First-principles data

We ran r2SCAN on Ba1 Cu1 O5 Pr2 (P4/mbm, No. 127) (T = 600 K) and found that its cubic force at classical thermal amplitudes (% of harmonic) is 21, its four-phonon share of heat-carrying phonon scattering in per cent is 16 and its percent of lattice heat conduction due to interband phonon tunneling is 29.